According to r²SCAN, the (110) facet of FeCoNi2 (#47) (8.0 Å film) has a work function of 5.03 eV.
At the PBEsol level, HfTi3N4 (Cmmm) (remark: doubtful: it includes the strain energy of another functional's geometry) shows a heat of formation of -1.93 eV atom⁻¹.
At the PBEsol level, the (110) facet of thortveitite-type Y2Si2O7 (16.3 Å film) shows an electron affinity of 2.14 eV.
At the r²SCAN level, Cd at the Ga position in ScCu2GaO4 (#164) (1 in 4) shows a M_tot per cell of 1 μ_B and a maximum atom-resolved spin moment of 0.116 μ_B.
Experimentally, CdTe (phase not stated) has an ionisation energy of 5.78 eV (p-type, quoted as hole affinity). According to PBEsol, the (10-10) facet of wurtzite CdTe (12.1 Å film) has an ionization energy of 5.30 eV.
At the PBE+D3 level, the (11-20) facet of InN (7.2 Å film) (remark: doubtful: it includes the strain energy of another functional's geometry) shows a surface energy σ of 1.46 J m-2.
According to PBEsol, the (100) surface of Au3In (Pmmn) (9.4 Å film) has a mean NN distance of 2.905 Å, a height difference between the highest and lowest nuclei in the film of 7.511 Å and a shortest interatomic distance of 2.890 Å.
Experimentally, NaNbO3 (orthorhombic, Pbcm) has a formation enthalpy of -1287 kJ/mol, or -2.668 eV/atom (298 K). According to PBEsol, tetragonal NaNbO3 (#127) has a heat of formation of -2.60 eV atom⁻¹.
At the PBE+D3(BJ) level, Si substituting for As in zinc-blende InAs (F-43m) (1 in 16) (remark: doubtful: it includes the strain energy of another functional's geometry) shows an energy of substitution of 1.39 eV.
According to PBEsol, a sheet of H2MgO2 has an average two-dimensional elastic modulus E_2D of 66.42 N/m.
At the PBEsol level, In at the Mg position in MgZnO2 (#156) (under -1.5% of biaxial strain in the (0001) plane, 1 in 9) shows an energy of substitution of 3.64 eV.
According to PBEsol, a neutral Al vacancy in AlP (Imm2) (under -1% of biaxial strain in the (110) plane, 32-atom cell) has an average outward breathing displacement of the defect's nearest neighbours of -0.141 Å and a maximum atomic displacement in the host lattice of 0.157 Å.
According to PBE+D3(BJ), a sheet of tetradymite-type Bi2Se2Te (2 layers) has an electron affinity of 4.78 eV.
According to r²SCAN, Lu3ScS4 (#221) has a D(E) averaged from about 0.4 eV below to about 0.4 eV above E_F of 0.428 states/eV per atom, a highest Γ-point phonon frequency of the simulation cell of 311.5 1/cm and a mixing energy relative to ScS and LuS in the Fm-3m structure of 1.550 meV per atom.
At the MACE-MPA-0 (machine-learned potential) level, Zn6TeSO4 (#8) shows a VRH shear modulus G of 30.57 GPa, a Young's modulus (Voigt–Reuss–Hill average) of 82.15 GPa, a highest Γ-point phonon frequency of the simulation cell of 423.3 1/cm, a mixing energy relative to Zn3SO2 and Zn3TeO2 in the Cmc21 structure of 13.74 meV per atom, a Hill-averaged Poisson ratio of 0.344 and an aggregate compressional wave velocity V_P of 4.825 km/s.
At the PBEsol level, CdMg3O4 (#6) shows a unit-cell parameter a of 5.293 Å, a cell parameter along the b axis of 3.333 Å and a lattice parameter c of 5.852 Å.
According to SevenNet-l3i5 (machine-learned potential), PtPd3Ni2Si3 (#38) (remark: without LO-TO splitting) has a highest-frequency Γ mode without LO–TO splitting of 382 1/cm.
According to PBEsol, the (11-20) facet of GeSi2 (#156) (5.9 Å film, hydrogen-capped) has an ionization energy of 4.73 eV.
At the PET-OMat-S (machine-learned potential) level, L12 TiNi3 (Pm-3m) shows a compression modulus of 194 GPa.
According to PBE+D4, N substituting for C (site 2 of 5) in 15R-SiC (R3m) (1 in 20) (remark: doubtful: it includes the strain energy of another functional's geometry) has an energy of substitution of -0.20 eV.
According to PET-OMat-S (machine-learned potential), a neutral Se-site vacancy (next to 3 Mo) in TaMoSe2Te2 (#156) (24-atom cell, from the pure elements) (remark: doubtful: it includes the strain energy of another functional's geometry) has a formation energy E_f of 3.25 eV.
According to WC, the (110) facet of delta-TiH2 (10.8 Å film) has a D(E) averaged from about 0.2 eV below to about 0.2 eV above E_F of 0.538 states/eV per atom.
At the PBEsol level, the (10-10) facet of ZrTa2C3 (#164) (8.3 Å film) shows a D(E) averaged from about 0.2 eV below to about 0.2 eV above E_F of 0.339 states/eV per atom.
According to HSE06, Sn at the Ga position in chalcopyrite AgGaTe2 (1 in 8) has a maximum atom-resolved spin moment of 0.100 μ_B.
According to r2SCAN+rVV10, the (11-20) facet of MgCdTe2 (#160) (13.9 Å film) has an electron affinity of 3.74 eV.
At the PBE level, the (100) facet of Hf5C2N3 (#166) (11.2 Å film) shows a calculated VBM–CBM gap of 0.00 eV.
Measurements on bulk Ga2Se3 (β, Cc) find a band gap of 1.98 eV (300 K, electrical). According to LDA, the (010) facet of β-Ga2Se3 (#9) (12.0 Å film) has a calculated VBM–CBM gap of 1.15 eV.
According to r²SCAN, a neutral N-site vacancy in HfWCN (#156) (36-atom cell, from the pure elements) has a formation energy E_f of 3.94 eV.
According to PBEsol, Si at the C position in Zr2CS MAX phase (1 in 8) has a D(E) averaged from about 0.4 eV below to about 0.4 eV above E_F of 0.219 states/eV per atom.
According to PET-OMat-S (machine-learned potential), PtPd2 (#139) has a cell volume per atom of 15.4 Å3/atom.
At the PBEsol level, Zn at the Pt position (site 2 of 2) in Pt2GeSi (#11) (12.5% Zn) shows a unit-cell parameter a of 5.626 Å, a cell parameter along the b axis of 3.676 Å, a lattice parameter c of 6.064 Å, an average bond length at the dopant site (10 nearest neighbors) of 2.713 Å and a lattice volume change on a per-atom basis of 0.751 %.
At the r²SCAN level, the (0001) facet of β-Sn3N4 (6.9 Å film) shows an electron affinity of 5.04 eV.